Computed values

Task: estimate the DFT-PBEsol result for a neutral V vacancy in Al2V2O7 [C2/c] (44-atom cell).
Answer: average outward relaxation of the first-neighbor shell around the defect 0.280 Å and maximum atomic displacement in the host lattice 0.989 Å

Task: estimate the optB88-vdW result for rhombohedral Ba3Ca3As4P2 [R32, #155] (remark: doubtful: it includes the strain energy of another functional's geometry).
Answer: excess enthalpy over a mechanical mixture of P-6m2 BaCaAs2 and P-6m2 BaCaP2 8.298 meV atom⁻¹

Task: estimate the PBEsol+DMFT result for trigonal Cu9Co2Sb [P-3m1, #164] (remark: not the ground state).
Answer: maximum long-time d-shell magnetic moment in the paramagnetic phase 1.311 μ_B, largest instantaneous d-shell magnetic moment 1.713 μ_B and quasi-particle mass in units of the bare band mass 3.870

Q: What does DFT-HSE06 give for a neutral hydrogen-site vacancy (VH) (site 2 of 3) in rhombohedral ordered Rb0.8K0.2H [R-3m, #166] (40-atom cell, from the pure elements) (remark: doubtful: it includes the strain energy of another functional's geometry)?
A: The E_f is 0.98 eV.

Task: estimate the DFT-HSE06 result for SrAu2SnSe4 [I222].
Answer: calculated bandgap energy 1.59 eV

Q: What does r2SCAN+rVV10 give for orthorhombic NbW3Se8 [Imm2, #44]?
A: The density of electronic states g(E) within roughly 0.4 eV on either side of the Fermi level is 0.266 states/eV per atom.

Task: estimate the HISS+SOC result for a (100) thin film of LaIrAl3 (about 9 Å thick, with In for the outermost Al).
Answer: workfunction 3.97 eV

Q: What does DFT-HSE06 give for the (11-20) surface of CdZn3S4 [R3m] (5.8 Å film)?
A: The ionization potential is 6.72 eV.

Task: estimate the DFT-PBEsol result for the (100) orthorhombic ordered Hg0.5Zn0.5Te surface [Pmn2_1, #31] (4.4 Å film).
Answer: surface energy 0.20 J m-2

Task: estimate the DFT-r2SCAN result for the (11-20) trigonal HfTiN surface [P3m1, #156] (15.5 Å film).
Answer: surface energy 2.36 J m-2

Q: What does DFT-r2SCAN give for Cs4ZnCdSb2H2 [Pm] (remark: doubtful)?
A: The harmonic mean of the directional hole effective masses is 0.409 mₑ.

Task: estimate the r2SCAN+D3(BJ)-ATM result for molybdenum on the tantalum site (MoTa) in rhombohedral KLa2TaO6 [R3, #146] (1 in 4).
Answer: net magnetic moment of the simulation cell (spin only) 1 μ_B and maximum site-projected spin moment 0.565 μ_B

Q: What does DFT-HSE06 give for Pd substituting for Pt in Mg5Rh4Pt [P4/mmm] (1 in 4)?
A: The density of electronic states g(E) within roughly 0.4 eV on either side of the Fermi level is 0.322 states/eV per atom.

Q: What does DFT-PBEsol give for the (001) surface of ScMnGe [P4/nmm] (13.4 Å film)?
A: The net magnetic moment μ is 0.70 μ_B/atom.

Q: What does DFT-HSE06 give for orthorhombic La4PdPt3P2As2O4 [Fmm2, #42]?
A: The density of electronic states g(E) within roughly 0.4 eV on either side of the Fermi level is 0.258 states/eV per atom.

Q: What does DFT-PBEsol give for orthorhombic Ca6Ir6Al2Ga [Immm, #71]?
A: The formation energy is -0.55 eV/atom.

Task: estimate the DFT-HSE06 result for monoclinic In12Ga3Si2N13 [C2, #5] (far pair).
Answer: calculated largest energy gap near the Fermi level 0.249 eV, calculated gap between the highest occupied and lowest unoccupied levels 0.249 eV, net magnetic moment of the simulation cell (spin only) 2 μ_B and maximum site-projected spin moment 0.176 μ_B

Task: estimate the DFT-HSE06 result for a neutral palladium-site vacancy (VPd) (site 3 of 5) in tetragonal HfPd14Ag [P4/mmm, #123] (32-atom cell, from the pure elements) (remark: doubtful: it includes the strain energy of another functional's geometry).
Answer: E_f 1.50 eV

Q: What does MACE-MPA-0 (machine-learned potential) give for tetragonal MoRu4Al3 [I4/mmm, #139]?
A: The bulk modulus B is 252 GPa.

Task: estimate the AM05 result for hexagonal Ti3In3Al2 [P-62m, #189].
Answer: density of electronic states g(E) within roughly 0.2 eV on either side of the Fermi level 0.879 states/eV per atom

Task: estimate the DFT-HSE06 result for a neutral Ga vacancy (site 3 of 6) in Ga6P3As2Sb [Pm] (24-atom cell) (remark: doubtful).
Answer: calculated largest energy gap near the Fermi level 0.233 eV

Q: What does PET-OMat-S (machine-learned potential) give for antimony on the selenium site (SbSe) (site 3 of 5) in monoclinic ordered Cd0.6Hg0.4Se [Cm, #8] (1 in 15)?
A: The ΔE_sub is 1.73 eV.

Q: What does DFT-HSE06 give for molybdenum on the niobium site (MoNb) in tetragonal Nb4FeP [P4/mcc, #124] (1 in 16)?
A: The ΔE_sub is 0.41 eV.

Task: estimate the DFT-r2SCAN result for a neutral nitrogen interstitial defect (N_{i}) in rhombohedral MoCo3Si4 [R3, #146] (32-atom cell, from the pure elements).
Answer: E_f 1.26 eV